DFT results

formula  space group  system  theory  remark  result
MgAg4Al2  R-3m, #166  (0001) face, 6.9 Å film  r2SCAN+rVV10  doubtful: it includes the strain energy of another functional's geometry  surface energy γ 0.98 J/m2
BaCaZnIn  F-43m, #216  Na_Ca, 1 in 8  rev-vdW-DF2  doubtful: it includes the strain energy of another functional's geometry  substitution energy 0.83 eV